Calculated properties

formula  space group  system  theory  remark  result
monoclinic VPtSe4  No. 10  -  WC  doubtful: it includes the strain energy of another functional's geometry  enthalpy of formation -0.5 eV/atom
cubic KLaHfRuO6  No. 216  -  GGA-PBEsol  -  volume per atom 13 Å³ per atom
rhombohedral BaZrO2  No. 160  -  GGA-PBE  -  volume per atom 21 Å³ per atom
orthorhombic Pb2BiNbO6  No. 25  under 6 GPa  r2SCAN+rVV10  -  a-axis length 3.934 Å; b 7.851 Å; c lattice constant 4.922 Å; mass density 8.873 g/cm^3; mean distance to the closest neighbouring atom 2.065 Å; shortest Pb–X distance (X in the first shell) 2.312 Å
cubic PdIn3  No. 221  -  GGA-PBEsol  -  C11 96.65 GPa; C12 65.52 GPa; C44 -6.90 GPa
hexagonal tantalum arsenide  No. 194  -  GGA-PBEsol  -  density of states N(E) averaged over approximately EF ± 0.2 eV 0.325 states/eV per atom
orthorhombic Ca2CdGe  No. 69  -1% uniaxial strain parallel to [001]  GGA-PBE  -  density of states N(E) averaged over approximately EF ± 0.2 eV 0.353 states/eV per atom; E_strained − E_unstrained 0.606 meV per atom; stress along the uniaxial loading direction (positive for tension) -0.578 GPa
orthorhombic vanadium diselenide  No. 58  -  GGA-PBE  -  volume per atom 19 Å³ per atom
rhombohedral CdZnSi2S6  No. 146  sheared by +3.38% between the [11-20] and [1-100] axes  HSE06@PBE  -  calculated lowest direct bandgap 2.383 eV
NaCl-type scandium monosulfide  -  (110)-plane biaxial strain: -1.5%  PET-OMAD-S (machine-learned potential)  -  E_strained − E_unstrained 4.828 meV per atom; ⟨σ∥⟩ (tension positive) -3.111 GPa
tetragonal FePd3Cu3Al  No. 115  +2.4% biaxial strain in (001), no Poisson relaxation  EAM (force field)  -  E_strained − E_unstrained 13.95 meV per atom; ⟨σ∥⟩ (tension positive) 6.566 GPa
orthorhombic TaNbAsP  No. 44  (001)-plane biaxial strain: -1.5%  r²SCAN  -  largest Nb–ligand distance in the first coordination shell 2.612 Å; ε⊥ (normal to the (001) plane) 1.485 %
rhombohedral TaMn3B4O12  No. 155  -  r²SCAN  -  largest single-site spin moment (m_max) 4.300 Bohr magnetons
M-type lutetium tantalate  No. 15  -  GGA-PBEsol  -  total energy with respect to the Pc structure -27.74 meV per atom
tetragonal Ba2MnFeO6  No. 123  -  PET-OMat-S (machine-learned potential)  -  min. optical phonon freq. at Γ (imag. as negative) 102.8 cm^-1
cubic Al3InN4  No. 221  under 3 GPa  PBEsol+D3(BJ)  doubtful  hole effective mass (harmonic mean over directions) 0.391 m_e